DFT results

* Li2IrGa (F-43m), (110) surface, 6.3 Å film: PBEsol average distance from each atom to its closest neighbor 2.494 Å, separation of the film's two opposite outermost atomic planes 5.352 Å, shortest interatomic contact 2.425 Å
* MoN (P63/mmc): PBE D(E) averaged from about 0.4 eV below to about 0.4 eV above E_F 0.394 states/eV per atom
* Li2Sn5 (P4/mbm), (100) surface, 15.3 Å film: PBEsol surface energy per unit area 0.57 J m⁻²
* SnSSe (C2/m), sheet, 1 layer: PET-MAD-S 1.6+D3(BJ) (machine-learned potential) cleavage energy E_cl 0.29 J m⁻²
* MgZn2S2Se (P3m1), (11-20) surface, t_film = 5.9 Å: PBE0@PBE theoretical bandgap energy 4.30 eV
* VNbO4 (I-4m2): PBEsol D(E) averaged from about 0.2 eV below to about 0.2 eV above E_F 0.571 states/eV per atom, spin polarization near E_F 89.72 %, largest on-site spin moment 1.646 μ_B
* PdNi2 (P-3m1), (11-20) surface, t_film = 4.0 Å: PBE WF 4.60 eV
* WV3O8 (Pmmm): MACE-MPA-0 (machine-learned potential) (remark: doubtful: it relaxed to a cell whose proportions differ from the given one's by over 8%) volume per atom 11.0 Å^3/atom
* Li2Si (R-3m), neutral Li vacancy (11-fold site), periodic cell with 24 atoms: PBE D(E) averaged from about 0.4 eV below to about 0.4 eV above E_F 0.181 states/eV per atom
* SnSi2 (I41/amd), (110) surface, t_film = 7.0 Å: r²SCAN WF 4.34 eV
* InAlPSb (R3m), (11-20) surface, t_film = 6.3 Å: LDA (remark: doubtful: the gap is so narrow that the bands may be crossed or inverted) theoretical bandgap energy 0.10 eV
* Nb3CN2 (P-6m2): r²SCAN+D3(BJ) D(E) averaged from about 0.2 eV below to about 0.2 eV above E_F 0.396 states/eV per atom
* TiSi (Cmmm), (010) surface, 4.1 Å film: PBE (remark: doubtful: it includes the strain energy of another functional's geometry) surface energy per unit area 1.00 J m⁻²
* BP (P-6m2): rev-vdW-DF2 theoretical bandgap energy 0.65 eV; vs expt.: BP (F-43m): band gap = 2.0 eV (298 K)
* Si3Ge2Sn (P3m1), Sb substituting for Sn, 1 in 4: LDA substitution energy E_sub 0.48 eV
* stishovite (SiO2) (P42/mnm), Pd substituting for Si, 1 in 8: LDA a-axis length 4.209 Å, cell length c 2.722 Å, ⟨d_NN⟩ (dopant site, 6-fold coordination) 1.918 Å, relative change in volume per atom 4.099 %